DFT results

crystal; theory; remark; result; measured
interface between Ru(0001) and RuO2(100) (rutile structure); r²SCAN+rVV10; -; "interfacial work of separation 2.92 J/m2; adhesion energy W_ad (capped at twice the metal's surface energy) 2.92 J/m2; angle of contact 96 °; interface distance d_int 1.57 Å"; -
PdCu contact on Ge(110); r²SCAN with HSE06 band edges; this method failed its lab check; "barrier height Φ_Bn 0.65 eV; barrier height Φ_Bp 0.00 eV"; -
film of C(110) (Fd-3m) on NiAl(110) (Pm-3m); r²SCAN+rVV10; "an idealized interface; this method failed its lab check"; "relaxed-ion A/C of the interface -4.2 m²/F; ΔEOT (relaxed ions) -1.5 Å"; -
W(100)/single-layer GaTe contact; r²SCAN+rVV10; the sheet didn't stay whole; "unrelaxed work of separation W_sep 4.131 J/m2; vertical distance between the monolayer and the surface 2.051 Å; WF of the contact 4.217 eV; ΔE_vac on adding the sheet 0.536 eV"; -
a-SiO2/mostly crystalline HfO2 interface with a 75/25 Al/Ag mixed-oxide layer; r²SCAN; a learned potential made the glass; "V_t shift -0.353 V; thickness gain 1.990 Å; formation energy per cation from the crystalline oxide 0.341 eV"; -
film of KI(110) (Fm-3m) on BaHfN2(001) (P4/nmm); r²SCAN+rVV10; -; "interfacial work of separation 0.30 J/m2; minimum atom–atom distance between film and substrate 3.25 Å; interfacial dipole shift 0.34 eV"; -
W contact on 6H-SiC(000-1); r²SCAN with HSE06 band edges; this method failed its lab check; "barrier height Φ_Bn 1.10 eV; barrier height Φ_Bp 1.81 eV"; W on SiC (6H): Schottky barrier for electrons = 0.84 eV (445 K, n-type), Schottky barrier for holes = 1.67 eV (473 K, p-type)
Pd2Ge contact on ZnO(10-10); r²SCAN; -; interfacial energy 1.45 J/m2; -
interface between Re(0001) and TiO2-ended SrTiO3(001) (cubic perovskite structure); r²SCAN+rVV10 with HSE06 band edges; -; barrier height Φ_Bn 0.29 eV; -
TiB2 contact on F-terminated diamond(001); r²SCAN; -; interfacial energy -0.41 J/m2; -
CaNb2O6(010) (Pbcn) with a Cu3TaS4(110) (P-43m) overlayer; r²SCAN+rVV10 with HSE06 band edges; -; "ΔE_v (Cu3TaS4 relative to CaNb2O6) 3.14 eV; ΔE_c (Cu3TaS4 relative to CaNb2O6) 0.70 eV"; -
YB12(100) (Fm-3m) on RbLaO2(10-14) (R-3m); r²SCAN+rVV10 with HSE06 band edges; this method failed a lab check: a barrier's change between two metals on one substrate; "barrier height Φ_Bn 1.43 eV; barrier height Φ_Bp 3.31 eV"; -
film of PdSe2(001) (Pbca) on Te(10-10) (P3121); r²SCAN+rVV10; -; "interfacial work of separation 0.38 J/m2; minimum atom–atom distance between film and substrate 3.32 Å; interfacial dipole shift 0.05 eV"; -
WSi2N4 on WSeS; r²SCAN+rVV10; -; "interface binding energy 19.63 meV/Å²; vertical distance between the layers 3.319 Å; dipole-induced potential step at the interface -0.124 eV"; -
film of Ti0.6Zn0.4O1.6 on GaN; dielectric-dependent PBE0; a learned potential made the glass; calculated E_g (insulator) 4.931 eV; -
AuIn2 contact on Si(110); r²SCAN with HSE06 band edges; this method failed its lab check; "barrier height Φ_Bn 0.69 eV; barrier height Φ_Bp 0.43 eV"; -
crystalline Nb3HfC4 on amorphous Al2O3 with 7 O/nm² between them; r²SCAN; "a learned potential made the glass; this method failed its lab check"; EWF 4.495 eV; -
CoSi(100) (P213) on SnF3(100) (Fm-3m); r²SCAN+rVV10 with HSE06 band edges; this method failed a lab check: a barrier's change between two metals on one substrate; "barrier height Φ_Bn 1.37 eV; barrier height Φ_Bp 2.60 eV"; -
P63mc Ru7B3(11-20) on P-1 Te3SeO8(001); r²SCAN+rVV10; -; "minimum atom–atom distance between film and substrate 1.33 Å; interfacial dipole shift 0.07 eV"; -
amorphous Hf0.9Ti0.1O2 on 4H-SiC; r²SCAN with hybrid band edges; a learned potential made the glass; ΔE_v (4H-SiC relative to Hf0.9Ti0.1O2) 2.024 eV; -
Cmcm ZrSi2(010) on R-3c Ga2O3(01-12); r²SCAN+rVV10; -; "minimum atom–atom distance between film and substrate 2.07 Å; interfacial dipole shift 0.07 eV"; -
film of LaRh(010) (Cmcm) on Ta3N5(001) (Cmcm); r²SCAN+rVV10; this method failed a lab check: work of separation; interfacial work of separation 2.05 J/m2; -
Pm-3m TbHg(110) on I41/amd YPO4(110); r²SCAN+rVV10; this method failed a lab check: work of separation; interfacial work of separation 1.09 J/m2; -
film of Lu2Si2O7(110) (C2/m) on WS2(0001) (P63/mmc); r²SCAN+rVV10; -; "interfacial work of separation 0.33 J/m2; minimum atom–atom distance between film and substrate 2.84 Å; interfacial dipole shift 0.24 eV"; -
film of HoMg(100) (Pm-3m) on CaGe2O5(010) (P-1); r²SCAN+rVV10; this method failed a lab check: work of separation; interfacial work of separation 4.04 J/m2; -
AlIn gate on ZrO2; r²SCAN; "a learned potential made the glass; this method failed a lab check: effective work function on HfO₂"; EWF 3.670 eV; -
film of ZnCN2(100) (I-42d) on CdGeAs2(110) (I-42d); r²SCAN+rVV10; -; "interfacial work of separation 0.49 J/m2; minimum atom–atom distance between film and substrate 1.96 Å; interfacial dipole shift 0.18 eV"; -
β-Al0.75Ga1.25O3/β-Al1.5Ga0.5O3 heterostructure (substrate: β-Al0.75Ga1.25O3(−201)); a dielectric-dependent hybrid + SOC; this method failed a lab check: barrier for holes; ΔE_v (β-Al0.75Ga1.25O3 relative to β-Al1.5Ga0.5O3) 0.261 eV; -
MoAl5 contact on O-terminated diamond(111); r²SCAN; -; interfacial energy -5.26 J/m2; -
Ti5Si3 contact on InGaP2(001); r²SCAN; -; interfacial energy 0.25 J/m2; -
RhO2 contact on SiGe(001); r²SCAN with HSE06 band edges; this method failed its lab check; "barrier height Φ_Bn 0.75 eV; barrier height Φ_Bp 0.28 eV"; -
Al(111) on BaF2(111) (fluorite structure); r²SCAN+rVV10 with HSE06 band edges; -; barrier height Φ_Bn 2.23 eV; -